Calculated properties

Calculations on Re substituting for Sc in rock-salt ScS (space group Fm-3m) (1 in 16) with mBEEF (remark: doubtful: it includes the strain energy of another functional's geometry) yield a substitution energy of 5.0 eV.
With HSE06 hybrid DFT, we obtain for the (100) surface of SrZn3 (space group Pmmn) (4.3 Å film) (remark: doubtful) a density of states within about 0.2 eV of the Fermi level of 0.523 states/eV per atom.
Calculations on Au at the Ge position (AuGe) in HfGeO<sub>4</sub> (space group I4<sub>1</sub>/a) (1 in 4) with DFT (PBEsol) yield a substitution energy of 7.1 eV.
Calculations on TiMoCoAl (space group F-43m) with DFT-LDA (remark: doubtful) yield a bulk modulus of 176 GPa.
With r2SCAN meta-GGA, we obtain for Ni at the Rh position (NiRh) in RuRhAl<sub>2</sub> (space group Fm-3m) (1 in 8) (remark: doubtful) a density of states within about 0.4 eV of the Fermi level of 0.310 states/eV per atom.
Calculations on a neutral S vacancy defect (VS) (site 4 of 5) in a sheet of ordered W<sub>0.6</sub>Mo<sub>0.4</sub>S<sub>2</sub> (30-atom cell) with HSE06 hybrid DFT yield an electron affinity of 4.5 eV.
With vdW-DF3-opt2, we obtain for Pt at the Ag position (PtAg) in SrAgCuSi<sub>2</sub> (space group I-4m2) (1 in 5) (remark: doubtful: it includes the strain energy of another functional's geometry) a substitution energy of -1.6 eV.
With DFT (PBEsol), we obtain for the (100) surface of CaIrNiP2 (space group I-4m2) (9.9 Å film) a work function of 4.0 eV.